Calculated properties

Cr2Nb2TaN5 (Imm2, No. 44) (P = 15 GPa) was studied in r2SCAN+rVV10, where its magnetization M equals 0.5 μB per atom.